| crystal | symmetry | case | functional | ⟨dNN⟩ [Å] | vertical distance between the film's topmost and bottommost nuclei [Å] | shortest nearest-neighbor distance [Å] |
|---|---|---|---|---|---|---|
| TiRhCoZn | F-43m, no. 216 | (110) facet, 4.2 Å film | r2SCAN | 2.355 | 2.462 | 2.250 |